Calculated properties

K3NbTe4 (space group I-43m) by r²SCAN + SOC => spin-orbit split-off energy 0.43 eV, hole-band spin splitting 0.00 meV, CB spin splitting 0.00 meV